DFT results

Task: estimate the r2SCAN result for W–Ta–Si–B glass (50 at.% W, 5 at.% Ta, 8 at.% Si and 37 at.% B) (remark: a learned potential made the glass).
Answer: Kubo–Greenwood ρ_dc at 300 K 177 μΩ cm

Task: estimate the r2SCAN+rVV10 result for amorphous Al30Si30Y26P14 oxide (remark: a learned potential made the glass; this method failed its lab check; its conductivities tend to be low).
Answer: κ at 300 K in the Allen-Feldman model 0.763 W/m-K and D_th at 300 K 0.368 mm²/s